Simulation summary

[r²SCAN] Σ3 (22-1)/(001)[1-10] asymmetric tilt grain boundary in fcc Au: shortest Au-Au distance = 2.80 Å